DFT results

Task: estimate the HSE06 result for FrMnP (space group P4/nmm).
Answer: calculated band gap E_g 1.24 eV

Task: estimate the r²SCAN result for Y6PdZn5 (space group Immm).
Answer: reflectance dip wavelength 400 nm and reflectance R(λ_dip) 42 %

Task: estimate the HSE06 result for Cs3Ba(AsO4)2 (space group C2/m).
Answer: calculated smallest direct gap 2.48 eV

Q: What does r2SCAN+U+rVV10 give for Fe(BF4)2 (space group C2/m)?
A: The pressure coefficient of the band gap dE_g/dP is -14.6 meV/GPa, the calculated dE_g/d ln V is 0.22 eV, the calculated direct-gap volume deformation potential a_V is 0.10 eV, the d ln M/d ln V is 0.02 and the bulk modulus is 15.0 GPa.